Simulation summary

## bare GaAs(111)A-(2×2), reaction CBr4(g) → CBr3* + Br* (dissociative adsorption; CBr3 goes to the As atom and Br to the Ga atom) at two bonded surface atoms (bare Ga and bare As), 1.66 nm² surface cell
r2SCAN+rVV10 results
remark: other bonds change too
zero-point energy correction to the reaction energy from the separated reactants to the product: -0.01 eV

## bare Si(001)-2×1 surface, reaction SiH2Cl2(g) → SiHCl2* + H* (dissociative adsorption; SiHCl2 goes to the Ge atom and H to the Si atom) at neighbouring atoms of two dimers in one row (bare Si and bare Ge), 2.36 nm² surface cell
r2SCAN+rVV10 results
remark: the path was followed in a higher electronic state
zero-point energy correction to the reaction energy from the separated reactants to the product: 0.02 eV

## clean Ge(001)-2×1 with +1.5% in-plane biaxial strain, reaction Si2H6(g) → SiH3* + SiH3* (dissociative adsorption; the two halves go to facing atoms of two dimer rows) at whichever two nearby dimer atoms give the lowest path (bare Ge and bare Ge), 2.64 nm² surface cell
r2SCAN+rVV10 results
remark: other bonds change too; the product isn't quite the equation's
zero-point energy correction to the reaction energy from the separated reactants to the product: -0.03 eV

## otherwise H-terminated Si0.75Ge0.25(001)-(2×1), coherently strained to Si (−1.0% strain), reaction Ge2H6(g) → GeH3* + GeH3* (dissociative adsorption) at the two atoms of one dimer (bare Ge and bare Ge), 2.36 nm² surface cell
r2SCAN+rVV10 results
remark: one random arrangement of the alloy; other bonds change too; the product isn't quite the equation's
zero-point energy correction to the reaction energy from the separated reactants to the product: -0.04 eV

## Si(111) with one H bonded to every outermost Si atom, etch step (*Si)3SiH + F2(g) → (*Si)3SiF + HF(g) (F2 replacing H), 1.15 nm² surface cell
r2SCAN+rVV10 results
ZPE(separated products) − ZPE(separated reactants): 0.05 eV

## Cu(111) + 4.6 Cl nm⁻² (terrace), etch step *CuCl + *Cl → CuCl2(g) (the Cu is an adatom, and takes Cl from the terrace), 0.88 nm² surface cell
r2SCAN+rVV10 results
remark: the open-shell product is less sure
ΔZPE for the step to the separated products: -0.02 eV

## Si3N4 (amorphous), reaction Si-N + HCl → Si-Cl + H-N of one molecule with one Si-N bond, single reaction site chosen for low E_product, 1.66 Å bond, first shell of attacked Si: 4 N, of leaving N: 3 Si, θ at N = 113° and 121° relative to the bond
r2SCAN+rVV10 results
remark: a learned potential made the glass; other bonds change too; the molecule splits at another bond first; the attacked bond doesn't fully break
reaction-energy zero-point correction ΔZPE (free gas and pristine glass as reference): 0.18 eV

## hydroxylated (101) surface of α-cristobalite SiO2, 4.9 OH nm⁻², all single silanols, reaction O-H* + HfCp(NMe2)3 → O-Hf(NMe2)3* + CpH (first ligand exchange), 1.63 nm² surface cell
r2SCAN+rVV10 results
remark: other bonds change too
ZPE contribution to the overall reaction energy, with reactants and products both at infinite separation: -0.06 eV